Simulation summary

When PtAlF6 (space group #12) is calculated with rVV10 (remark: doubtful: the average over energy may be far from the value at the Fermi level itself, and can even change the other way), the DOS within ~0.2 eV of E_F is 0.682 states/eV per atom.